Calculated properties

According to HSE06, KLi2Sb (R3m, No. 160) (remark: doubtful) has a harmonic average of the effective mass of holes over crystal directions of 0.402 m₀.